First-principles data

crystal  symmetry  case  theory  remark  electron affinity (EA) [eV]  measured
ordered Cd₀.₄Zn₀.₆S  R3m, #160  (11-20) face, 5.9 Å slab  PBEsol  -  3.83  -
SrSnMoO₆  P312, #149  (11-20) face, 10.7 Å slab  HSE06@PBE  -  4.76  -
Sb₂Te₃  R-3m, #166  two-dimensional crystal, 2 layers thick  HSE06  -  4.22  -
Al2B3P5  Cm  (010) surface, 6.8 Å film  HSE06@PBE  -  4.40  -
ordered Mg₀.₈Zn₀.₂S  C2/m, #12  (100) face, 10.6 Å slab  PBE  -  3.68  -
4H-ZnSe  P6₃mc, #186  (10-10) face, 6.9 Å slab  HSE06@PBE  -  3.72  ZnSe (F-43m): electron affinity 4.09 eV (300 K)
rhombohedral Al₄C₃  R-3m, #166  (11-20) face, 5.0 Å slab  PBE  -  4.30  -
Ta₂O₅  Cmmm, #65  (010) face, 6.5 Å slab  HSE06@PBE  -  3.01  Ta2O5 (phase not stated): electron affinity 3.3 eV
ordered ZnS₀.₆Se₀.₄  R3m, #160  (11-20) face, 7.7 Å slab  LDA  -  3.45  -
Pb₄SnSe₅  R-3m, #166  (11-20) face, 4.3 Å slab  PBEsol  -  3.34  -
W₂MoS₆  Cm, #8  two-dimensional crystal, layer count 1  PBE+D3(BJ)  -  3.94  -
ScCu₂AlO₄  P-3m1, #164  (11-20) face, 7.5 Å slab  HSEsol  -  1.93  -
InGaAsBi  R3m, #160  (11-20) face, 6.6 Å slab  PBE  -  4.13  -
wurtzite ZnO  P63mc  (10-10) surface, 11.2 Å film  PBE  -  4.86  electron affinity 4.6 eV (single crystal, (10-10) face, sputtered and annealed, extrapolated to time zero after annealing, ARUPS)
cubic BAs  -  (110) face, 13.5 Å slab  PBEsol  -  4.87  -
GeP  C2/m, #12  two-dimensional crystal, 2 layers thick  HSE06@PBE  -  3.90  -
CaMgC₂N₄  C2/m, #12  (010) face, 6.9 Å slab  PBE  -  1.66  -
MoSeTe  R3m, #160  two-dimensional crystal, 3 layers thick  rVV10  doubtful  5.47  -
4H-SnS₂  P6₃mc, #186  two-dimensional crystal, 3 layers thick  LDA  -  5.66  SnS2 (P-3m1): electron affinity 4.16 eV (single crystal, 300 K, slight surface contamination, possible band bending, XPS and IPES)
CaMgS2  R-3m  (10-10) surface, 4.5 Å film  LDA  -  2.73  -
B₂NP  -  (11-20)-oriented slab, slab thickness of about 7 Å, surface indexed in the ordered cell  HSE06@PBE  -  4.43  -
SnSb₂Se₂Te₂  R3m, #160  two-dimensional crystal, 2 layers thick  PBE+D3(BJ)  doubtful  4.88  -
BiSc₃Se₂Te₃S  -  two-dimensional crystal  PBEsol0  doubtful  4.65  -
SbBN2  R3m  (11-20) surface, 8.6 Å film  PBE+D3  doubtful: the cells may differ in a second way, such as a distortion that only some of them made, so their differences needn't come from the stated change  2.69  -
GaSe  -  sheet  PBE  -  4.00  -
ordered W₀.₅Mo₀.₅O₃  Pm, #6  two-dimensional crystal, layer count 1  PBE0@PBE  doubtful  6.89  -
3R-MoS₂  R3m, #160  two-dimensional crystal, 3 layers thick  PBEsol  doubtful  4.26  MoS2 (P63/mmc): electron affinity 4 eV
BiSbSeTe₂  C2/m, #12  two-dimensional crystal, 2 layers thick  PBE+D3  -  4.33  -
Zr2N2ClBr  R3m  sheet, 1 layer  PBE+D3(BJ)  doubtful  4.82  -
α-Ga2O3  R-3c  (0001) surface, 9.0 Å film  PBE  -  4.15  Ga2O3 (C2/m): electron affinity 4 eV
tetradymite-type Sb₂SeTe₂  R-3m, #166  two-dimensional crystal, 3 layers thick  rSCAN  -  4.38  -
Al₂In₃GaSe₆  -  two-dimensional crystal  PBE+D3(BJ)  doubtful  3.81  -